Simulation summary

Formula; Functional; Remark; Result
single Mo adatom at an A step (with a square microfacet) of Os(0001); transition-state theory on PBEsol with r2SCAN+rVV10's prefactor; the same calculation in r2SCAN+rVV10 missed its lab check on barriers; "k_terrace per path for hopping (T = 25 °C) 9.9 s⁻¹; k_terrace per path for hopping (T = 100 °C) 2000 s⁻¹; k_terrace per path for hopping (T = 250 °C) 880000 s⁻¹; k_terrace per path for hopping (T = 400 °C) 2.5e+07 s⁻¹"
a single Fe adatom at a B step (with a triangular microfacet) of Cu(111); transition-state theory on r2SCAN+rVV10; "this method missed its lab check on barriers; only a scale, as the barrier is under 3 kT"; "k_terrace per path for hopping (T = 25 °C) 2.9e+11 s⁻¹; k_terrace per path for hopping (T = 100 °C) 4.3e+11 s⁻¹; k_terrace per path for hopping (T = 250 °C) 6.7e+11 s⁻¹; k_terrace per path for hopping (T = 400 °C) 8.7e+11 s⁻¹"
individual Ni adatom at the Ir(111) B-step with triangular microfacets; transition-state theory on PBEsol with r2SCAN+rVV10's prefactor; the same calculation in r2SCAN+rVV10 missed its lab check on barriers; "k_terrace per path for hopping (T = 25 °C) 2.5e+08 s⁻¹; k_terrace per path for hopping (T = 100 °C) 1.6e+09 s⁻¹; k_terrace per path for hopping (T = 250 °C) 1.4e+10 s⁻¹; k_terrace per path for hopping (T = 400 °C) 4.6e+10 s⁻¹"
individual Mo adatom at the Mg(0001) B-step with triangular microfacets; transition-state theory on RPBE with r2SCAN+rVV10's prefactor; "the same calculation in r2SCAN+rVV10 missed its lab check on barriers; the adatom is metastable, as it's lower once it enters or rearranges the surface; functionals disagree on its spin; only a scale, as the barrier is under 3 kT"; "k_terrace per path for hopping (T = 25 °C) 3.1e+11 s⁻¹; k_terrace per path for hopping (T = 100 °C) 3.9e+11 s⁻¹; k_terrace per path for hopping (T = 250 °C) 5.1e+11 s⁻¹; k_terrace per path for hopping (T = 400 °C) 5.9e+11 s⁻¹"
single Rh adatom at a close-packed step on vicinal Nb(110); transition-state theory on r2SCAN+rVV10 with PBEsol's prefactor; "this method missed its lab check on barriers; the program warned about an electronic state; the slab's magnetism may be an artefact"; "k_terrace per path for hopping (T = 25 °C) 20000 s⁻¹; k_terrace per path for hopping (T = 100 °C) 780000 s⁻¹; k_terrace per path for hopping (T = 250 °C) 5e+07 s⁻¹; k_terrace per path for hopping (T = 400 °C) 5e+08 s⁻¹"
single Ir adatom at an A step (with a square microfacet) of Hf(0001); transition-state theory on PBEsol; the same calculation in r2SCAN+rVV10 missed its lab check on barriers; "k_terrace per path for hopping (T = 25 °C) 22000 s⁻¹; k_terrace per path for hopping (T = 100 °C) 920000 s⁻¹; k_terrace per path for hopping (T = 250 °C) 6.6e+07 s⁻¹; k_terrace per path for hopping (T = 400 °C) 7.1e+08 s⁻¹"
individual Co adatom at the Ag(111) B-step with triangular microfacets; transition-state theory on PBEsol with r2SCAN+rVV10's prefactor; "the same calculation in r2SCAN+rVV10 missed its lab check on barriers; only a scale, as the barrier is under 3 kT"; "k_terrace per path for hopping (T = 25 °C) 1.2e+11 s⁻¹; k_terrace per path for hopping (T = 100 °C) 2.2e+11 s⁻¹; k_terrace per path for hopping (T = 250 °C) 4.2e+11 s⁻¹; k_terrace per path for hopping (T = 400 °C) 6.1e+11 s⁻¹"
individual Pt adatom at the Zn(0001) B-step with triangular microfacets; transition-state theory on RPBE; "the same calculation in r2SCAN+rVV10 missed its lab check on barriers; the prefactor is assumed, and may be tenfold off; only a scale, as the barrier is under 3 kT"; "k_terrace per path for hopping (T = 25 °C) 5.7e+12 s⁻¹; k_terrace per path for hopping (T = 100 °C) 7.3e+12 s⁻¹; k_terrace per path for hopping (T = 250 °C) 1e+13 s⁻¹; k_terrace per path for hopping (T = 400 °C) 1.4e+13 s⁻¹"
a single Rh adatom at an A step (with a square microfacet) of Au(111); transition-state theory on PBEsol with r2SCAN+rVV10's prefactor; "the same calculation in r2SCAN+rVV10 missed its lab check on barriers; the adatom is metastable, as it's lower once it enters or rearranges the surface"; "k_terrace per path for hopping (T = 25 °C) 3.5e+09 s⁻¹; k_terrace per path for hopping (T = 100 °C) 1.2e+10 s⁻¹; k_terrace per path for hopping (T = 250 °C) 5.2e+10 s⁻¹"
a single Cu adatom at an A step (with a square microfacet) of Ti(0001); transition-state theory on RPBE with PBEsol's prefactor; "the same calculation in r2SCAN+rVV10 missed its lab check on barriers; only a scale, as the barrier is under 3 kT"; "k_terrace per path for hopping (T = 25 °C) 4.6e+11 s⁻¹; k_terrace per path for hopping (T = 100 °C) 6.2e+11 s⁻¹; k_terrace per path for hopping (T = 250 °C) 8.9e+11 s⁻¹; k_terrace per path for hopping (T = 400 °C) 1.1e+12 s⁻¹"
single Nb adatom at a close-packed step on vicinal Rh(100); transition-state theory on r2SCAN+rVV10 with PBEsol's prefactor; "this method missed its lab check on barriers; the program warned about an electronic state; the slab's magnetism may be an artefact"; "k_terrace per path for hopping (T = 25 °C) 2.6e-07 s⁻¹; k_terrace per path for hopping (T = 100 °C) 0.0017 s⁻¹; k_terrace per path for hopping (T = 250 °C) 37 s⁻¹; k_terrace per path for hopping (T = 400 °C) 9600 s⁻¹"
single Hf adatom at an A step (with a square microfacet) of Pd(111); transition-state theory on RPBE with PBEsol's prefactor; "the same calculation in r2SCAN+rVV10 missed its lab check on barriers; the adatom is metastable, as it's lower once it enters or rearranges the surface; the slab's magnetism may be an artefact; only a scale, as the barrier is under 3 kT"; "k_terrace per path for hopping (T = 25 °C) 1.5e+11 s⁻¹; k_terrace per path for hopping (T = 100 °C) 2.6e+11 s⁻¹; k_terrace per path for hopping (T = 250 °C) 4.9e+11 s⁻¹; k_terrace per path for hopping (T = 400 °C) 6.9e+11 s⁻¹"